With HSE06 with spin–orbit coupling, we obtain for free carriers (electrons) in La2BaO4 (Pnma, orthorhombic) a Seebeck coefficient (1e+18 cm⁻³ doping, 300 K) of -471 uV/K, a Seebeck coefficient (1e+19 cm⁻³ doping, 300 K) of -276 uV/K, a Seebeck coefficient (1e+20 cm⁻³ doping, 300 K) of -110 uV/K and a Seebeck coefficient (1e+21 cm⁻³ doping, 300 K) of -23 uV/K.
Calculations on cubic BP with r²SCAN yield a m_h* (Fröhlich model) of 0.41 m₀ and an electron effective mass in the Fröhlich model of 0.36 m₀.
Calculations on Zn4B2S6O25 (P-3, trigonal) with r²SCAN yield a low-frequency dielectric constant of 7.3.
With r²SCAN with spin–orbit coupling, we obtain for hole carriers in LaBN2 (P-1, triclinic) a Seebeck coefficient (1e+18 cm⁻³ doping, 600 K) of 725 uV/K, a Seebeck coefficient (1e+19 cm⁻³ doping, 600 K) of 527 uV/K, a Seebeck coefficient (1e+20 cm⁻³ doping, 600 K) of 331 uV/K and a Seebeck coefficient (1e+21 cm⁻³ doping, 600 K) of 147 uV/K.